thio-LISICON Li4GeS4
functional: r2SCAN shifted to the HSE06 gap
refractive index extrapolated to infinite wavelength: 2.06
ε_inf: 4.25
index of refraction n for 589 nm light: 2.13
birefringence in the long-wavelength limit: 0.058
birefringence (λ = 589 nm): 0.070
Abbe value: 22

Ti15Si9C in P63mc
functional: r²SCAN
calculated bandgap energy: 0.0 eV

AgPtF6 in C2/m
functional: r²SCAN
formation energy from the elements: -1.5 eV atom⁻¹

orthorhombic Ti5CrRu6 in Immm, no. 71
functional: r²SCAN
3d-projected local density of states at the Fermi level per eV per titanium atom: 0.26
3d-projected local density of states at the Fermi level per eV per chromium atom: 0.98
4d-projected local density of states at the Fermi level per eV per ruthenium atom: 0.21

hexagonal KGe2V3O9 in P63/mmc, no. 194
functional: r2SCAN+U
elastic modulus c11: 197 GPa
elastic modulus c12: 70.2 GPa
elastic modulus c13: 55.4 GPa
elastic modulus c33: 191 GPa
elastic modulus c44: 34.7 GPa

Heusler Fe2TiSb
functional: r²SCAN
unscreened plasma frequency: 3.45 eV
root-mean-square Fermi velocity: 4.71 ×10⁵ m/s
product of resistivity and mean free path: 20.6 ×10⁻¹⁶ Ω m²

monoclinic Rh2Ga9 in P21/c, no. 14
functional: r²SCAN
modulus of elasticity in shear: 55.7 GPa
modulus of elasticity in tension: 141 GPa
Poisson coefficient: 0.26
mass density: 7.71 g/cm³
incompressibility K: 96.7 GPa
AU: 0.54

monoclinic La8CuAu2 in C2/m, no. 12
functional: r²SCAN
5d-projected local density of states at the Fermi level per eV per lanthanum atom: 0.88
4f-projected local density of states at the Fermi level per eV per lanthanum atom: 0.12
3d-projected local density of states at the Fermi level per eV per copper atom: 0.10
5d-projected local density of states at the Fermi level per eV per gold atom: 0.062

orthorhombic Rb4KH5 in Immm, no. 71
functional: r2SCAN+rVV10
average Rb Bader charge: 0.77 e
average K Bader charge: 0.79 e
average H Bader charge: -0.77 e

trigonal La2O2(CN2) in P-3m1, no. 164
functional: GW (G0W0@r2SCAN)
calculated bandgap energy: 5.7 eV

tetragonal Rb2MgTiS4 in I-4, no. 82
functional: r2SCAN+rVV10
EFG Vzz (Mg): 1.66 ×10²¹ V/m²
Mg quadrupolar asymmetry parameter ηQ: 0.00
magnitude of CQ(Mg): 8.01 MHz
highest NQR transition frequency for Mg: 2.40 MHz
EFG Vzz (Ti): 2.53 ×10²¹ V/m²
Ti quadrupolar asymmetry parameter ηQ: 0.00

Ca2Mg(BO3)2 in R-3m
functional: r2SCAN+SOC
magnitude of the valence-band spin splitting: 0.00 meV
valence-band linear Rashba/Dresselhaus spin-splitting coefficient: 0.00 eV Å
spin-splitting energy ΔE (CB): 0.00 meV
k-linear conduction-band spin-splitting coefficient: 0.00 eV Å

cubic Nb3Cu2N in P4132, no. 213
functional: r²SCAN
bare intraband plasma frequency ħω_p: 2.04 eV
energy of the lowest plasmon mode: 15.00 eV
solar energy absorption of an opaque layer: 41 %
VLT (10 nm film): 20 %
mean imaginary part of the interband dielectric function from 800 to 2500 nm: 44

tetragonal PtCu6Au in P4/mmm, no. 123
functional: r²SCAN
product of resistivity and electron mean free path along the least favourable axis: 12.1 ×10⁻¹⁶ Ω m²

tetragonal Rh2ZrAl in P4/mmm, no. 123
functional: r²SCAN
optical absorption per unit volume of a small spherical particle in water between 400 and 700 nm: 15 μm²/μm³
optical absorption per unit volume of a small spherical particle in water between 700 and 1350 nm: 6.4 μm²/μm³

monoclinic As2Se2S in C2/m, no. 12
functional: r2SCAN+rVV10 shifted to the HSE06 gap
principal refractive index at 589 nm (3° from a): 3.79
b-axis refractive index at 589 nm: 4.85
refractive index at 589 nm approximately along c*: 5.02
observed: As2Se2S (amorphous): refractive index 2.7 (at 1550 nm)